Simulation summary

With r2SCAN+rVV10, we obtain for the band of the bend of CH bonded to two C (the 4th highest in wavenumber of 8 such; 2 modes per cell) at the reacting site after the step O-H* + SiPh(OMe)3 → O-SiPh(OMe)2* + MeOH on hydroxylated α-cristobalite SiO2(101) (single silanols, 4.9 OH/nm²) (lateral cell size 1.6 nm²) (remark: such values missed their lab check in r2SCAN+rVV10; the product may have lower forms) an intensity-weighted band center in the harmonic approximation of 1016 1/cm and a harmonic wavenumber with deuterium substituted for hydrogen of 837 1/cm.